* NiBi3O6 [P-1, No. 2]: r2SCAN+U+rVV10 D_calc 8.81 g/cc, ΔE vs. competing phases 39 meV per atom
* ZnNd2SrO5 [Pna2_1, No. 33], without spin polarization: r²SCAN D_calc 6.55 g/cc
* Ta3SiBi2 [C2/m, No. 12]: r2SCAN+rVV10 D_calc 11.77 g/cc, ΔE vs. competing phases 110 meV per atom, E_coh 6.04 eV atom⁻¹, electronic density of states at the Fermi level N(E_F) 0.46 per eV per atom
* TiPtBiO6 [P312, No. 149]: r2SCAN+rVV10 D_calc 8.71 g/cc, ΔE vs. competing phases 258 meV per atom, E_coh 4.95 eV atom⁻¹, electronic density of states at the Fermi level N(E_F) 0.45 per eV per atom